Calculated properties

PET-OMat-S (machine-learned potential) predicts that neutral Rh_i in HgRhF6 (R-3) (32-atom simulation cell, with respect to the elemental phases) has a defect formation enthalpy ΔH_f of -0.29 eV.

AM05 predicts that neutral La_Al in LaZnAl2Si (I4mm) (25-atom simulation cell, with respect to the elemental phases) (remark: doubtful: it includes the strain energy of another functional's geometry) has a defect formation enthalpy ΔH_f of 1.47 eV.

PBEsol gives neutral V_Cd (site 1 of 2) in MgCd2Zn4S7 (Cm) (28-atom simulation cell, with respect to the elemental phases) (remark: doubtful) a defect formation enthalpy ΔH_f of 3.99 eV.

PET-MAD-S 1.6 (machine-learned potential) predicts that a neutral Zn vacancy (site 3 of 3) in La2AgZn4Ge3 (P-4m2) (30-atom cell, from the pure elements) has a defect formation enthalpy ΔH_f of 0.40 eV.

PBEsol+D3(BJ) gives a neutral Se-on-S antisite in Ga4Se3S (Pmn21) (32-atom cell, from the pure elements) (remark: doubtful: it includes the strain energy of another functional's geometry) a defect formation enthalpy ΔH_f of 0.36 eV.

PBEsol gives a neutral Ca vacancy in CaIn2O4 (Cmcm) (28-atom cell, from the pure elements) a defect formation enthalpy ΔH_f of 9.29 eV.

LDA predicts that neutral O_i in BaPtSnGe2 (I4mm) (25-atom simulation cell, with respect to the elemental phases) (remark: doubtful: it includes the strain energy of another functional's geometry) has a defect formation enthalpy ΔH_f of -2.88 eV.

HSE06+D3(BJ) gives neutral v_S (site 8 of 8) in VMo2NbS8 (Cm) (24-atom simulation cell, with respect to the elemental phases) (remark: doubtful: it includes the strain energy of another functional's geometry) a defect formation enthalpy ΔH_f of 2.59 eV.

BEEF-vdW predicts that neutral V_Mn in BaCaMn2O5 (P4/mmm) (36-atom simulation cell, with respect to the elemental phases) (remark: not the ground state; doubtful: it includes the strain energy of another functional's geometry) has a defect formation enthalpy ΔH_f of 2.49 eV.

PBEsol+D3(BJ) predicts that a neutral S vacancy (site 2 of 4) in S (P212121) (32-atom cell, from the pure elements) (remark: doubtful: it includes the strain energy of another functional's geometry) has a defect formation enthalpy ΔH_f of 0.29 eV.

PBEsol predicts that neutral Al_V (site 2 of 2) in V4InAlC2 (P-6m2) (32-atom simulation cell, with respect to the elemental phases) has a defect formation enthalpy ΔH_f of 1.43 eV.

PBEsol predicts that a neutral Al-on-Pt antisite in MgZr3Pt2PdAl2 (Cm) (27-atom cell, from the pure elements) has a defect formation enthalpy ΔH_f of 1.69 eV.